Simulation summary

With r²SCAN with the coupling to phonons, we obtain for La₁₂Ni₆Zn in Im3̄, No. 204 a Sommerfeld coefficient γ in r2SCAN, with any correction for spin-orbit coupling of 80.10 mJ/(mol K²).